DFT results

## InGaS$_3$ (P6$_3$/mmc, No. 194)
SevenNet-0 (machine-learned potential) results
lowest ω$_{opt}$(Γ) (< 0 if imaginary): -81.90 cm⁻¹